Calculated properties

N on O's site near the interface of SiO2 on the polar faces of 4H-SiC (0.9 Å into the amorphous SiO2 from interface 1, the Si face, (0001), of 4H-SiC against SiO2, at a site bonded to 2 Si) was studied in HSE06 hybrid DFT (remark: one site in one model; this method missed its lab check), where its ε(0/-1) − E_VBM, 4H-SiC equals 1.10 eV, its ε(0/-1) relative to the conduction band minimum of 4H-SiC, measured downward equals 2.03 eV, its (0/-1) charge transition level above the a-SiO2 VBM equals 3.32 eV and its conduction band minimum of amorphous SiO2 minus the (0/-1) charge transition level equals 4.15 eV.